| compound | symmetry | method | result |
|---|---|---|---|
| AuGa$_{2}$IrLa | #129 | r2SCAN | mean net atomic charge of La from Bader analysis 1.65 e; mean net atomic charge of Ir from Bader analysis -1.53 e; mean net atomic charge of Au from Bader analysis -0.82 e; mean net atomic charge of Ga from Bader analysis 0.35 e |
| C$_{16}$H$_{18}$N$_{2}$Zn | #2 | r²SCAN+rVV10 shifted to the HSE06 gap | index of refraction at 589 nm along a principal axis tilted 38° from a 1.65; refractive index for 589 nm light polarised at an angle of 29° to the b-axis 2.02; n(589 nm) at 13° from c 2.06 |